compound & symmetry & case & theory & remark & result \\
\hline
monoclinic BaBiO3 & C2/m & N substituting for O (3-fold site), 16.7% N & r2SCAN+D4 & - & electronic density of states near the Fermi level (within about 0.4 eV) 0.122 states/eV per atom \\
ordered TaWSe3.5Te0.5 & P3m1, #156 & sulfur-on-selenium substitution (SSe) (site 5 of 7), on 1 of 21 sublattice sites & PBE+D3(BJ) & - & electronic density of states near the Fermi level (within about 0.4 eV) 0.372 states/eV per atom \\
ordered InP0.5Sb0.5 & R3m, #160 & tin-on-antimony substitution (SnSb), on 1 of 7 sublattice sites & r2SCAN & - & electronic density of states near the Fermi level (within about 0.4 eV) 0.144 states/eV per atom \\
C15 YRh2 & - & neutral rhodium vacancy (VRh), 24-site supercell & PW91 & - & electronic density of states near the Fermi level (within about 0.4 eV) 0.731 states/eV per atom \\
BeAlCo2 & Fm-3m, #225 & - & TPSS & doubtful & electronic density of states near the Fermi level (within about 0.4 eV) 0.498 states/eV per atom \\
pyrite-type platinum dibismuthide & - & neutral platinum vacancy (VPt), 24-site supercell & PBEsol & - & electronic density of states near the Fermi level (within about 0.4 eV) 0.486 states/eV per atom \\
TaSiC2 & P3m1 & - & PBE & - & electronic density of states near the Fermi level (within about 0.4 eV) 0.285 states/eV per atom \\
La2MgIn9 & P-3m1 & - & r2SCAN & - & electronic density of states near the Fermi level (within about 0.4 eV) 0.459 states/eV per atom; maximum phonon frequency at Γ (simulation cell) 154.0 cm-1; enthalpy of mixing ΔH_mix from the Pm-3m end members LaIn3 and MgIn3 30.59 meV atom⁻¹ \\
Zr2TaNbN4 & Pmm2 & Sc substituting for Zr (site 1 of 2), 25% Sc & vdW-DF-C09 & - & electronic density of states near the Fermi level (within about 0.4 eV) 0.342 states/eV per atom \\
epsilon-ditungsten carbide & - & - & r2SCAN & - & electronic density of states near the Fermi level (within about 0.4 eV) 0.528 states/eV per atom \\
Cu3Au-type Cu3Pt & - & gold-on-copper substitution (AuCu), on 1 of 24 sublattice sites & r2SCAN & - & electronic density of states near the Fermi level (within about 0.4 eV) 0.379 states/eV per atom \\
InAl3C3 & P-6m2, #187 & thallium-on-indium substitution (TlIn), on 1 of 4 sublattice sites & LDA & - & electronic density of states near the Fermi level (within about 0.4 eV) 0.255 states/eV per atom \\
Hf2CSn MAX phase & P63/mmc, #194 & - & PBEsol & doubtful & electronic density of states near the Fermi level (within about 0.4 eV) 0.353 states/eV per atom \\
KCu4Se3 & P4/mmm, #123 & - & PBEsol & - & electronic density of states near the Fermi level (within about 0.4 eV) 0.449 states/eV per atom \\
ordered Sn0.5Ge0.25Si0.25 & P3m1, #156 & boron-on-silicon substitution (BSi) (next to 1 Ge and 3 Sn), on 1 of 8 sublattice sites & r2SCAN & - & electronic density of states near the Fermi level (within about 0.4 eV) 0.116 states/eV per atom \\
HfNbC2 & R-3m & neutral C vacancy, 28-atom cell & PBEsol & - & electronic density of states near the Fermi level (within about 0.4 eV) 0.278 states/eV per atom \\
Ta3WMo2 & Amm2, #38 & neutral tantalum vacancy (VTa) (next to 2 Mo, 4 Ta and 2 W), 36-site supercell & PBEsol & - & electronic density of states near the Fermi level (within about 0.4 eV) 0.737 states/eV per atom \\
ordered TaWMoAs2.5P0.5 & Cm, #8 & - & LDA & - & electronic density of states near the Fermi level (within about 0.4 eV) 0.452 states/eV per atom; enthalpy of mixing ΔH_mix from the Amm2 end members TaWMoP3 and TaWMoAs3 9.124 meV atom⁻¹ \\
Au2PTe3I2 & Pm & - & optB88-vdW & - & electronic density of states near the Fermi level (within about 0.4 eV) 0.374 states/eV per atom \\
TaSnS2Se2 & Pm, #6 & phosphorus-on-sulfur substitution (PS) (next to 2 Sn and 1 Ta), on 1 of 8 sublattice sites & PBE+D3(BJ) & - & electronic density of states near the Fermi level (within about 0.4 eV) 0.301 states/eV per atom \\
WC-type molybdenum mononitride & P-6m2, #187 & tungsten-on-molybdenum substitution (WMo), 5.56% W-doped & PBE & - & electronic density of states near the Fermi level (within about 0.4 eV) 0.564 states/eV per atom \\
Zr4CN3 & R-3m, #166 & - & PBE & - & electronic density of states near the Fermi level (within about 0.4 eV) 0.278 states/eV per atom \\
diplatinum silicide (Pt2Si) & P31m, #157 & - & PBEsol & - & electronic density of states near the Fermi level (within about 0.4 eV) 0.194 states/eV per atom \\
Zr2TiN3 & Immm, #71 & - & PBEsol & - & electronic density of states near the Fermi level (within about 0.4 eV) 0.385 states/eV per atom \\